- AlInNSb (P3m1, no. 156): MACE-MPA-0 (machine-learned potential) lowest optical-branch frequency at the BZ center (negative for an imaginary mode) 69.13 1/cm
- O<sub>2</sub>W (P4<sub>2</sub>/mnm, no. 136), on the lattice of SnO2: PET-OMat-S (machine-learned potential) lowest optical-branch frequency at the BZ center (negative for an imaginary mode) -174.2 1/cm
- HfSSe, sheet: CHGNet 0.3.0 (machine-learned potential) lowest optical-branch frequency at the BZ center (negative for an imaginary mode) 86.26 1/cm
- Ge<sub>5</sub>Si<sub>3</sub> (Pmm2, no. 25), +0.75% biaxial strain in the (100) plane: GFN1-xTB (tight binding) lowest optical-branch frequency at the BZ center (negative for an imaginary mode) 68.14 1/cm
- MoSe<sub>2</sub>, sheet, on the lattice of MoS2: SevenNet-0+D3(BJ) (machine-learned potential) lowest optical-branch frequency at the BZ center (negative for an imaginary mode) 124.1 1/cm
- C<sub>3</sub>Ge<sub>3</sub>Hf<sub>2</sub>Si<sub>4</sub> (P3m1, no. 156): PET-OMAD-S (machine-learned potential) lowest optical-branch frequency at the BZ center (negative for an imaginary mode) 34.89 1/cm
- NiPdSi<sub>2</sub>V<sub>2</sub> (R3m, no. 160): PET-OMat-S (machine-learned potential) lowest optical-branch frequency at the BZ center (negative for an imaginary mode) 53.31 1/cm
- In<sub>2</sub>N<sub>4</sub>ScY (R-3m, no. 166), -4.5% uniaxial strain along [11-20]: GGA-PBEsol lowest optical-branch frequency at the BZ center (negative for an imaginary mode) 76.64 1/cm, mean clamped-ion dielectric constant 8.935, orientationally averaged refractive index in the long-wavelength limit 2.989
- WC-type NNb, at 10 GPa: GGA-PBE lowest optical-branch frequency at the BZ center (negative for an imaginary mode) 531.7 1/cm
- BaO<sub>2</sub>Pb (P4/mmm, no. 123): PBEsol+D3(BJ) lowest optical-branch frequency at the BZ center (negative for an imaginary mode) -258.6 1/cm
- GeS (P63mc): r²SCAN+rVV10 (remark: doubtful: it relaxed to a cell whose proportions differ from the given one's by over 8%) lowest optical-branch frequency at the BZ center (negative for an imaginary mode) 45.34 1/cm
- Co<sub>2</sub>Si<sub>2</sub>Zr (I4/mmm, no. 139), -2.25% uniaxial strain along [110], other dimensions held: GGA-PBEsol lowest optical-branch frequency at the BZ center (negative for an imaginary mode) 176.3 1/cm
- GeSi (P6<sub>3</sub>mc, no. 186): Tersoff (force field) lowest optical-branch frequency at the BZ center (negative for an imaginary mode) 73.56 1/cm
- AuPt (P-6m2, no. 187), +0.75% biaxial strain in the (0001) plane: GGA-PBEsol lowest optical-branch frequency at the BZ center (negative for an imaginary mode) 40.84 1/cm
- VMo2N3 (P63/mmc): SevenNet-0 (machine-learned potential) lowest optical-branch frequency at the BZ center (negative for an imaginary mode) 67.37 1/cm
- Ca<sub>2</sub>HfO<sub>6</sub>Zr (R3m, no. 160): GGA-PBE lowest optical-branch frequency at the BZ center (negative for an imaginary mode) -195.8 1/cm, mean clamped-ion dielectric constant 4.285, orientationally averaged refractive index in the long-wavelength limit 2.070, Δn (n<sub>e</sub> − n<sub>o</sub>) -0.025